Computed values

## Ba₅CaTe₆ (space group C2/m)
r2SCAN+rVV10 results
C44: 27.5 GPa
C55: 27.8 GPa
C66: 20.0 GPa
C15: -10.9 GPa
C25: 10.6 GPa
C35: -0.1 GPa

## C₁₂H₈N₂O₄Zn (space group Fdd2)
r2SCAN+rVV10 results
C 2p orbital occupancy per atom: 2.6
carbon 2p band centre (filled states only, valence band top at zero): -5.08 eV
O 2p orbital occupancy per atom: 4.7
oxygen 2p band centre (filled states only, valence band top at zero): -2.79 eV